Calculated properties

alpha-quartz SiO2 (P3221), complex of As substituting for Si and Mg substituting for Si, charge 0, spin 1/2, about C1 symmetry, nucleus: O with 1 Si at 1.61 Å and 1 Mg at 1.90 Å, with the most spin
functional: HSE06 hybrid DFT
remark: HSE06, which gave the structure, may spread the hole too far
isotropic ¹⁷O hyperfine constant A_iso: -34.5 MHz
¹⁷O anisotropic HFCC A_aniso (A∥ = A_iso + 2A_aniso): -89.0 MHz
¹⁷O quadrupole coupling constant: -9.45 MHz
η_Q: 0.75
site spin magnetisation (Voronoi-cell integration): 0.572 electrons
local s-channel spin population (PAW-sphere projection): 0.008 electrons

alpha-Al2O3 (R-3c), La substituting for Al, charge +1, spin 1/2, about C1 symmetry, nucleus: O with 4 Al at 1.86 to 1.98 Å, 2.59 Å from the atom with the most spin
functional: PBEsol on HSE06 geometries
isotropic ¹⁷O hyperfine constant A_iso: -1.92 MHz
¹⁷O anisotropic HFCC A_aniso (A∥ = A_iso + 2A_aniso): -5.85 MHz
¹⁷O quadrupole coupling constant: 1.95 MHz
site spin magnetisation (Voronoi-cell integration): 0.035 electrons

baddeleyite-type HfO2, As substituting for O, charge +2, spin 1/2, on the O site with 3 Hf at a mean 2.08 Å, about C1 symmetry, nucleus: O with 1 As at 1.91 Å and 3 Hf at 2.19 to 2.21 Å, 1.91 Å from the atom with the most spin
functional: PBEsol on HSE06 geometries
remark: this charge is never the stable one
isotropic ¹⁷O hyperfine constant A_iso: -18.9 MHz
¹⁷O anisotropic HFCC A_aniso (A∥ = A_iso + 2A_aniso): -9.62 MHz
¹⁷O quadrupole coupling constant: -4.13 MHz
site spin magnetisation (Voronoi-cell integration): 0.062 electrons

monoclinic ZrO2, Fe substituting for Zr, charge +1, spin 5/2, about C1 symmetry, nucleus: O with 1 Fe at 2.22 Å and 2 Zr at 2.25 to 2.28 Å, 2.22 Å from the atom with the most spin
functional: DD-PBE0 on HSE06 geometries
isotropic ¹⁷O hyperfine constant A_iso: -17.7 MHz
¹⁷O anisotropic HFCC A_aniso (A∥ = A_iso + 2A_aniso): -24.0 MHz
¹⁷O quadrupole coupling constant: -14.4 MHz
site spin magnetisation (Voronoi-cell integration): 0.944 electrons

InGaZnO4 (P2/m), W on In's site next to a vacancy of In, Ga and Zn ordered in rows, charge +2, spin 1, on the In site with 6 O at a mean 2.19 Å and the In site with 6 O at a mean 2.19 Å, about C2 symmetry, nucleus: O with 1 Zn at 2.04 Å and 2 In at 2.20 to 2.22 Å, with the most spin, mean of 2 alike
functional: r2SCAN on HSE06 geometries
remark: in a test radical the isotropic part was over 25% off the all-electron value
isotropic ¹⁷O hyperfine constant A_iso: -42.6 MHz
¹⁷O anisotropic HFCC A_aniso (A∥ = A_iso + 2A_aniso): -53.8 MHz